Formula; Space group; Case; Theory; Result
hexagonal HfZr; P-6m2, #187; -; DFT-PBE; "a-axis length 3.215 Å; c-axis length 5.121 Å; density ρ 9.769 g/cm^3; mean nearest-neighbor separation 3.163 Å"
trigonal Zn2SSe; P3m1, #156; [0001] axis strained uniaxially by -0.75%; DFT-PBEsol; "a-axis length 3.888 Å; c-axis length 6.332 Å; density ρ 4.843 g/cm^3; mean nearest-neighbor separation 2.348 Å; shortest center-to-vertex distance in the Se coordination polyhedron 2.410 Å; largest Se–ligand distance in the first coordination shell 2.439 Å"